At the HSE06, on the structure from r2SCAN+U+rVV10 level, Cu<sub>2</sub>SiF<sub>8</sub> (C2/m) shows an ε<sub>inf</sub> of 2.15.